Computed values

According to DFT-PBEsol, CuPt-ordered In0.5Al0.5P (remark: without LO-TO splitting) has a highest optical phonon frequency at Γ of 418 1/cm.
According to HISS, orthorhombic NiYB2 (Amm2) (pressurized to 6 GPa) (remark: without LO-TO splitting) has a highest optical phonon frequency at Γ of 1094 1/cm.
According to DFT (r2SCAN), In2Ga2Sb3As (P3m1) (-3% biaxial strain in the (0001) plane) (remark: without LO-TO splitting) has a highest optical phonon frequency at Γ of 223 1/cm.
According to MACE-MPA-0 (machine-learned potential), rhombohedral Co2LaSi (R-3m) (remark: without LO-TO splitting) has a highest optical phonon frequency at Γ of 377 1/cm.
At the PET-OMat-S (machine-learned potential) level, cubic WO2 (Fm-3m) (remark: without LO-TO splitting) shows a highest optical phonon frequency at Γ of 581 1/cm.
At the hybrid DFT (HSE06) level, tetragonal Zn2FePd3 (P4/mmm) (remark: doubtful: the run may have ended in a false, metastable or unconverged electronic or spin state; without LO-TO splitting) shows a highest optical phonon frequency at Γ of 220 1/cm.
At the rVV10 level, trigonal WNbSSe3 (P3m1) (remark: without LO-TO splitting) shows a highest optical phonon frequency at Γ of 377 1/cm.
At the DFT (r2SCAN) level, NaHS (P21/m) (remark: without LO-TO splitting) shows a highest optical phonon frequency at Γ of 2635 1/cm.
At the PET-OMat-S+D3(BJ) (machine-learned potential) level, tetragonal ordered Sr0.5Ca0.5O (I4_1/amd) (remark: without LO-TO splitting) shows a highest optical phonon frequency at Γ of 348 1/cm.
According to PET-OMat-S+D3(BJ) (machine-learned potential), trigonal ordered Ga0.625Al0.375Te0.125Se0.875 (P3m1) (-1.5% isotropic strain within the (0001) plane) (remark: without LO-TO splitting) has a highest optical phonon frequency at Γ of 456 1/cm.
At the DFT-PBEsol level, orthorhombic ordered Sc0.25Ga0.5Al0.25N (Cmmm) (+1% isotropic strain within the (010) plane) (remark: without LO-TO splitting) shows a highest optical phonon frequency at Γ of 675 1/cm.
At the PET-OMAD-S (machine-learned potential) level, ScSi2TaO8 (I-4) (remark: without LO-TO splitting) shows a highest optical phonon frequency at Γ of 879 1/cm.
According to PET-OMat-S (machine-learned potential), Cs2Al2P2S (C2/m) (+2% biaxial strain in the (001) plane, other dimensions held) (remark: without LO-TO splitting) has a highest optical phonon frequency at Γ of 405 1/cm.
According to PET-OMat-S (machine-learned potential), cubic IrRh3 (Pm-3m) (remark: without LO-TO splitting) has a highest optical phonon frequency at Γ of 214 1/cm.
At the hybrid DFT (HSE06) level, BaPtIn5 (P4/mmm) (remark: without LO-TO splitting) shows a highest optical phonon frequency at Γ of 150 1/cm.
According to DFT (LDA), rhombohedral NiTe (R-3m) (remark: without LO-TO splitting) has a highest optical phonon frequency at Γ of 255 1/cm.